Simulation summary

compound & symmetry & system & theory & remark & result \\
\hline
tellurium–gold neutral-atom pair in isolation & - & lowest electronic state found, spin-unrestricted & scalar-relativistic r2SCAN & - & S² expectation value at an internuclear distance of 1.5 Å 0.76; S² expectation value at an internuclear distance of 1.6 Å 0.76; S² expectation value at an internuclear distance of 1.8 Å 0.76; S² expectation value at an internuclear distance of 2 Å 0.76; S² expectation value at an internuclear distance of 2.2 Å 0.76; S² expectation value at an internuclear distance of 2.4 Å 0.76 \\
splitting of AlCl(NH2)⁺ in vacuum into neutral AlCl and the NH2 cation & - & - & ωB97M-V//ωB97X-D3(BJ) & not checked against measurements & energy change on dissociation at 0 K 6.24 eV \\
amorphous InGaZnO4 with a low mass density of 4.75 g cm⁻³ & - & O atom (bonded to 1 In and 2 Ga; 2.92 Å from the defect) at interstitial H (charge -1; as H on metal; nearest metals Zn at 1.7 Å, In at 2.1 Å, Zn at 2.9 Å, In at 2.9 Å and Ga at 3.3 Å) & HSE06 on r2SCAN geometries & such values missed their lab check; a learned potential made the glass; usually not the lowest form at this charge & ¹⁷O C_Q 5.44 MHz \\
unsupported 8-cation-layer ZrO2 (-101) slab cleaved from the monoclinic P21/c phase & - & with 1 H2O taken up on each face per 35 Å² cell & r2SCAN+rVV10 & not checked against measurements & effective coordination number in cation layer 1 from the surface, averaged over both faces 5.7; effective coordination number in cation layer 2 from the surface, averaged over both faces 6.7; effective coordination number in cation layer 3 from the surface, averaged over both faces 6.7; effective coordination number in cation layer 4 from the surface, averaged over both faces 6.7 \\
dissociation of adsorbed BH2OC(CH3)(CHC(CH3)(O)) into acac* and BH2* on Co(0001) & - & acac: acetylacetonate & harmonic transition-state theory on RPBE//rev-vdW-DF2 & the reactant is unbound in this method, so this means little & log₁₀ of the forward rate constant k_f (s⁻¹) at 200 °C 5.3; log₁₀ of the forward rate constant k_f (s⁻¹) at 300 °C 6.7; log₁₀ of the forward rate constant k_f (s⁻¹) at 400 °C 7.7 \\
interstitial O near the interface of amorphous Al2O3 on amorphous InGa3Zn2O8 & - & 0.9 Å into the amorphous InGa3Zn2O8 from interface 2, bonded to 1 Al + 1 In + 1 O at charge +2, bonded to 1 Ga + 1 In + 1 Zn at charge -2 & HISS & one site in one model; a metastable level in HSE06; includes a wider rearrangement of the stack; the defect moves or rebonds away from this site; not converged with the cell's size; its depth differs with its charge; the same calculation in HSE06 missed its lab check & (-1/-2) charge transition level above the VBM of amorphous InGa3Zn2O8 1.40 eV \\
polar o-phase of HfO2 (Pca2_1) with Sn substituting 6.25% of the cations and 3.12% of the O sites left vacant without charge compensation & - & stress-free, one quasi-random Hf30Sn2O62 cell, single domain, axis 1 the long one and 3 along the polarization as counted from fluorite & DFT-r2SCAN & not checked against measurements & elastic stiffness constant C11 336 GPa; elastic stiffness constant C22 366 GPa; elastic stiffness constant C33 369 GPa; elastic stiffness constant C23 119 GPa; elastic stiffness constant C13 93 GPa; elastic stiffness constant C12 116 GPa \\
amorphous In-Ga oxide (In:Ga = 1:1) & - & O atom (neighbours Ga at 1.83 Å (which has 4 O), Ga at 1.87 Å (4 O), In at 2.09 Å (5 O)), defect-free, quenched sample 3, 1 eV broadening, energy scale calibrated to ZnO's measured peak & r2SCAN with a full core hole & not checked against measurements; a learned potential made the glass & O K-edge absorption cross section at the 1st of 3 peaks 1.15 Mb; O K-edge absorption cross section at the 2nd of 3 peaks 1.36 Mb; σ_abs at the 3rd of 3 O K-edge peaks 0.36 Mb \\
AlSb & F-43m & Ga_Al at the (111) intrinsic stacking fault, charge 0 & r2SCAN (VASP) & - & QTAIM charge of Ga in the site adjacent to the fault plane 0.4 e; distance from Ga on the site closest to the fault plane to its nearest Sb neighbor 2.669 Å; off-center displacement of Ga at the site closest to the fault plane 0.01 Å; gallium Bader net charge away from the fault (bulk-like site) 0.4 e; shortest Ga–Sb bond length far from the fault 2.666 Å; off-site shift Δr(Ga) at a site remote from the fault 0.00 Å \\
H2SO4-aided aqueous reaction of water with the SiO2 model cluster Si(OH)3-OSi(OH)3 that breaks the Si–O bond & - & 3 further explicit waters, etchant at 1 mol/L, its parts already together, associative path & r2SCAN-D4/SMD//B3LYP-D4 & this method missed its lab check & Gibbs free energy of association of the separated reactants into the reactant complex at 25 °C -3.3 kJ mol⁻¹; free-energy difference at 25 °C (first intermediate, an adduct, minus separated reactants) 50.3 kJ mol⁻¹; ΔG of TS2 vs. separated reactants (H transfer, 25 °C) 65.7 kJ mol⁻¹; Gibbs free energy of the second intermediate (adduct) relative to the separated reactants at 25 °C 68.2 kJ mol⁻¹; free energy of the third transition state (Si-O bond breaking with hydrogen transfer) with respect to the isolated reactants at 25 °C 67.4 kJ mol⁻¹; relative Gibbs energy of the post-reaction complex (25 °C, separated reactants as zero) 26.6 kJ mol⁻¹ \\
Ce-doped polar orthorhombic HfO2 (Pca2₁) with Ce on 6.25% of cation sites & - & (111) film at +1% biaxial strain, one quasi-random Hf30Ce2O64 cell & r2SCAN+rVV10 & - & cell volume per cation 34.03 Å^3; d_polar, anion average, referenced to fluorite sites 0.271 Å; σ_in-plane, mean (+ tensile, − compressive) 4.0 GPa \\
reaction Rh(acac)(cod)* → Rh(cyclo[CCH2CH2CHCHCH2CH2CH])(acac)* + H* on Rh(211) & - & acac: acetylacetonate, cod: 1,5-cyclooctadiene & harmonic transition-state theory on r2SCAN+rVV10//rev-vdW-DF2 & the same calculation in rev-vdW-DF2 missed its lab check on barriers; the slab's lower magnetic state isn't used & log₁₀ of the forward rate constant k_f (s⁻¹) at 200 °C 12.4; log₁₀ of the forward rate constant k_f (s⁻¹) at 300 °C 12.6; log₁₀ of the forward rate constant k_f (s⁻¹) at 400 °C 12.7; common logarithm of the rate constant of the back reaction in s⁻¹ per site, at 300 °C and unit coverages 0.4; base-10 logarithm of the reactive sticking coefficient at 300 °C 0.0 \\
the gas-phase dissociation Hf(NMe2)2 → Hf(NMe2) + NMe2 & - & - & r2SCAN-D4//ωB97X-D3(BJ) & not checked against measurements & bond cleavage energy at 0 K 3.69 eV \\
periclase (MgO) & - & N_O, charge +2, spin 1/2, about C2v symmetry, nucleus: Mg with 5 O at 1.93 to 2.16 Å and 1 N at 1.98 Å, 1.98 Å from the atom with the most spin, mean of 2 alike & DD-PBE0 on HSE06 geometries & this charge is never the stable one & e²qQ/h for ²⁵Mg 10.8 MHz; integrated spin magnetization in the atom's Voronoi volume -0.003 electrons \\
TaSi2 & P6_222 & Co_Si & RPBE on r2SCAN geometries & - & local magnetic moment on Co 0.7 μ_B \\
wurtzite Al0.67Sc0.33N with Zn on 2.08% of the cation sites and O on 2.08% of the anion sites & - & stress-free, one quasi-random Al31Sc16ZnN47O cell, single domain & r2SCAN+rVV10 & - & clamped-ion contribution to the piezoelectric constant e33 -0.50 C/m²; internal-strain contribution to the piezoelectric constant e33 3.29 C/m²; C33 at fixed internal atomic coordinates 359 GPa \\
hydroxylated rutile-phase SnO2(110) bearing 4.7 terminal and 4.7 bridging OH groups per nm² & - & reaction O-H* + GaEt3 → O-GaEt2* + C2H6 (first ligand exchange), 1.29 nm² cell & r2SCAN+rVV10 & other bonds change too; sensitive to the slab's thickness & Bader charge of the reacting H atom at the transition state 0.51 e; Bader charge of the reacting Ga atom at the transition state 1.41 e; Bader charge of the reacting C atom at the transition state -0.42 e \\
4H-SiC & P6_3mc & (H_i–V_C) defect complex, in its lowest form at each charge & DFT-HSE06 & not checked against measurements & change in defect formation energy at -1.5% volumetric strain under hydrostatic deformation, charge state +1, Fermi level at the VBM 22 meV; change in defect formation energy at +1.5% volumetric strain under hydrostatic deformation, charge state +1, Fermi level at the VBM -29 meV; formation enthalpy change of the defect in charge state +1 with uniaxial loading along [100] to -1% strain, preferred orientation, Fermi energy at the valence-band edge -49 meV; formation enthalpy change of the defect in charge state +1 with uniaxial loading along [100] to +1% strain, preferred orientation, Fermi energy at the valence-band edge -1 meV \\
cubic GaSb & - & Mg_Ga, charge -1 & DFT-PBEsol & the host's gap nearly or wholly closes in this functional & Mg self-force constant (same in all directions) 6.0 eV/Å² \\
Pt(001)/P4mm-PbTiO3(001)/Pt(001) junction in short circuit & - & 17 cation planes thick, ending in PbO, fcc Pt strained to fit the film, abrupt single-domain model, with Sr in place of all the outermost cations at its top interface, polarized toward the top interface, at the interface that the polarization points away from & r2SCAN+rVV10 & not checked against measurements & areal number density of film O to electrode Pt contacts 6.6 per nm²; closest O(film)···Pt(electrode) contact 2.03 Å; interatomic distance averaged over O(film)···Pt(electrode) contacts 2.03 Å; areal number density of film Pb to electrode Pt contacts 6.6 per nm²; closest Pb(film)···Pt(electrode) contact 2.73 Å; interatomic distance averaged over Pb(film)···Pt(electrode) contacts 2.73 Å \\
IrLaSi3 & I4mm & r2SCAN structure & r2SCAN+SOC + Boltzmann transport with a constant mean free path & not checked against measurements & transverse orbital magnetoresistance ratio averaged over three axes for field times mean free path of 100 T nm 0.79 %; transverse orbital magnetoresistance ratio averaged over three axes for field times mean free path of 1000 T nm 29 %; orbital magnetoresistance with field parallel to current (average of three axes, B times mean free path = 100 T nm) 0.34 %; orbital magnetoresistance with field parallel to current (average of three axes, B times mean free path = 1000 T nm) 11 % \\
amorphous Ta2N with one added In atom & - & relaxed from the largest voids, mean over sites & DFT-r2SCAN & this method missed its lab check; a learned potential made the glass; other atoms move most in some hops; single hops understate the barrier to diffusion & lowest hopping barrier (single jump) 1.95 eV; solution energy at the saddle point of the lowest-barrier hop, relative to bulk In 3.33 eV \\
amorphous HfO2 slab with an areal density of 6.7 OH per nm² & - & etch step *Hf + *OH + HF(g) + H2O(g) → *Hf-F + H2O(g) + H2O(g) (HF turning OH into H2O, with H2O as the proton's relay), 1.19 nm² cell & rev-vdW-DF2//r2SCAN+rVV10 & not checked against measurements; one patch of a glass that a learned potential made & total adsorption energy of both molecules before reaction, negative if bound -1.54 eV; reaction energy at infinite separation of both reactants and products -0.54 eV; most favorable ΔE_r among the sites examined, with reactants and products both at infinite separation -0.72 eV; ΔE from separated reactants to adsorbed products, prior to desorption -1.56 eV \\
orthorhombic (Pca2_1) Hf0.5Zr0.5O2(111) ferroelectric capacitor with Ru(0001) electrodes at zero bias & - & 6 cation planes thick, ordered alloy, hcp Ru strained to fit the film, abrupt single-domain model, polarization counted from cubic fluorite, with 1/2 F added for each outermost cation at its top interface, polarized toward the top interface & r2SCAN+rVV10 & not checked against measurements & bulk-normalized out-of-plane polarization at the film's midplane 116 % \\
ZB GaAs & - & (N_As–As_Ga) defect complex, charge 0, atom: As with 3 As at 2.49 Å and 1 N at 3.00 Å, part of the defect & PBEsol ΔSCF on r2SCAN geometries & such values missed their lab check; one k-point can split like atoms by about 0.3 eV; less sure, as charge may have moved towards the hole & change in arsenic 3d binding energy from its perfect-crystal value 0.87 eV \\
Al2Pt & Fm-3m & exchange of a host Al atom with a neighboring Al vacancy, 2.95 Å jump with fractional vector 0, 0, 0.5 & PBEsol + a wind-force scattering model & the same calculation in r2SCAN missed its lab check; its sign is often wrong in transition metals & electromigration wind-force coefficient K, Z*_wind × ρ, with j parallel to the jump vector (negative = force in the direction of electron flow) -35 μΩ cm \\
amorphous In-Ga-Zn oxide (In:Ga:Zn = 4:1:1) & - & In atom (bonded to 5 O; 2.50 Å from the defect) at interstitial H (charge +1; as a hydroxyl; nearest metals In at 2.5 Å, In at 2.6 Å, In at 2.8 Å, Ga at 3.1 Å and In at 3.1 Å) & DFT-r2SCAN & not checked against measurements; a learned potential made the glass; without the cell's charged background, about 0.2 eV higher per unit of positive charge; with the core hole its sign may differ & initial-state In 1s binding energy relative to the average for indium in the defect-free film 0.11 eV; In 1s binding energy shift in the initial-state approximation, relative to the same atom without the defect 0.41 eV \\
(Y, Al) co-substituted perovskite SrTiO3 (2 Y on Sr sites and 2 Al on Ti sites per 8 formula units) & - & one quasi-random cell, stress-free, space group P1, pseudocubic axes a ≤ b ≤ c & DFT-PBEsol & the same calculation in PBEsol on the r2SCAN+rVV10 structure missed its lab check & optical dielectric constant along the a axis 5.62; ε_∞ along b 5.55; high-frequency dielectric constant along c 5.55 \\
WH2 adsorbed on W(110) & - & - & RPBE//rev-vdW-DF2 & the same calculation in rev-vdW-DF2 missed its lab check & E_f relative to W(s) and H2(g) -0.04 eV \\
surface reaction SiCl2I2_ads → SiClI2_ads + Cl_ads on C54-type TiSi2(131) terminated by both Si and Ti atoms (axis convention a < b < c) & - & - & harmonic transition-state theory on r2SCAN+rVV10//rev-vdW-DF2 & the same calculation in rev-vdW-DF2 missed its lab check on barriers; an adsorbate has partly split; it probably has a faster way to split & log₁₀ of the forward rate constant k_f (s⁻¹) at 200 °C 12.4; log₁₀ of the forward rate constant k_f (s⁻¹) at 300 °C 12.4; log₁₀ of the forward rate constant k_f (s⁻¹) at 400 °C 12.5 \\
bare Mo(110) & - & reaction [C8H17S]* + MoCl5 → Cl* + [C8H17S]MoCl4* at a full inhibitor layer of 1-octanethiol (bound by OctSH → C8H17S* + ½ H2; 5.9 per nm²), less one molecule per cell,, 1.54 nm² cell & rev-vdW-DF2//r2SCAN+rVV10 & not checked against measurements; the reference layer relaxed to a lower form; the top may be a constrained point on the way into the layer & transition-state energy relative to the separated reactants -0.04 eV \\
rhombohedral InSe & - & Ta_i & r2SCAN+rVV10 & - & Bader charge on Ta for defect charge state q = +3 1.61 e; Bader charge on Ta for defect charge state q = +2 1.36 e; Bader charge on Ta for defect charge state q = +1 1.35 e; Bader charge on Ta for defect charge state q = -1 1.23 e \\